First-principles data

Calculations on a film with its surfaces parallel to the (001) planes of AuBiO2 (thickness ≈ 12 Å, indices referred to the ordered cell, As substituted for the outermost Bi) with HISS yield an electron affinity of 3.9 eV.
With HLE17, we obtain for a 2D sheet of ordered MoS0.5Te1.5 [C2/m] (2 ML) an electron affinity of 4.9 eV.
With hybrid DFT (HSE06), we obtain for a (110)-oriented CsHO surface [Pnma] (9.2 Å thick film) an electron affinity of 0.7 eV.
With DFT (LDA), we obtain for the (001) surface of CdGeO3 (cadmium metagermanate) [C2/c] (5.3 Å thick film) an electron affinity of 5.1 eV.
With DFT (PBEsol), we obtain for a (010)-oriented BaCF surface [C2/m] (6.5 Å thick film) an electron affinity of 0.9 eV.
Calculations on a (10-10) film of LiTl2TiCl6 (about 12 Å thick (on the ordered crystal's own axes), with Br for the outermost Cl) with hybrid DFT (HSE06) (remark: doubtful) yield an electron affinity of 3.3 eV.
Calculations on the (001) surface of Ca2RhF8 [C2/m] (8.5 Å film) with vdW-DF2 yield an electron affinity of 6.4 eV.
With GAM, we obtain for a neutral Se vacancy (3-fold site) in a sheet of Mg2Al2S2Se3 (36-atom cell) an electron affinity of 4.2 eV.
With hybrid DFT (HSE06), we obtain for a (11-20)-oriented YAlCO surface [P63mc] (8.6 Å thick film) an electron affinity of 1.7 eV.
With DFT (PBEsol), we obtain for a 2D sheet of Bi2Sb2SeSTe4 an electron affinity of 4.4 eV.
Calculations on a (110)-oriented CuAsO4 surface [I41md] (6.7 Å thick film) with hybrid DFT (HSE06) yield an electron affinity of 7.4 eV.
With PBEsol+SOC, we obtain for a (100)-oriented CsCaMnCl6 surface [C2] (3.5 Å thick film) an electron affinity of 5.5 eV.
Calculations on a (11-20)-oriented ordered In0.5Ga0.5P surface [P3m1] (4.0 Å thick film) with DFT (r2SCAN) yield an electron affinity of 3.7 eV.
With HSE06+SOC, we obtain for tin replacing rhodium in a sheet of RhSbS3 (substitution level 1/8) (remark: doubtful: the cells may be in different spin or electronic states, so their differences needn't come from the stated change) an electron affinity of 4.9 eV.
With DFT (LDA), we obtain for the (010) surface of AgBi2S3Cl [P21/m] (6.0 Å film) an electron affinity of 4.5 eV.
Calculations on a (010)-oriented Ag2TlAsS4 surface [I222] (6.8 Å thick film) with DFT (r2SCAN) yield an electron affinity of 3.8 eV.
With DFT (PBEsol), we obtain for a (010)-oriented NdY3S6 surface [P21/m] (3.9 Å thick film) an electron affinity of 4.7 eV.
Calculations on a (100)-oriented Mg3SSe2 surface [Immm] (5.7 Å thick film) with HSEsol yield an electron affinity of 4.0 eV.
With HISS, we obtain for a (001)-oriented Ca2BiF surface [P21/c] (13.8 Å thick film) an electron affinity of 2.0 eV.
Calculations on a (11-20)-oriented Cs2LiCrBr6 surface [P-3m1] (11.2 Å thick film) with HSE12s yield an electron affinity of 4.2 eV.
With DFT (LDA), we obtain for a (10-10)-oriented InGa3Al2N6 surface [P31m] (4.8 Å thick film) an electron affinity of 4.6 eV.
Calculations on a film with its surfaces parallel to the (111) planes of CeO2 (ceria) (thickness ≈ 9 Å, S substituted for the outermost O) with DFT (PBEsol) yield an electron affinity of 6.4 eV.
Calculations on a (11-20)-oriented RbLiHgF6 surface [P312] (5.4 Å thick film) with HSE12s+SOC yield an electron affinity of 7.4 eV.
Calculations on a (100)-oriented ordered In0.8Ga0.2P surface [I-4] (18.3 Å thick film) with r²SCAN+D3(BJ)-ATM yield an electron affinity of 3.4 eV.